- gaseous Ti(C12H21Si)2(NH2) (C12H21Si has SMILES Cc1c(C)c([Si](C)(C)C)[c-](C)c1C), from the crystal with space group P-1, 2 formula units per primitive cell: r²SCAN on an unrelaxed geometry taken from a crystal energy of S = 3/2 above S = 1/2 333 kJ/mol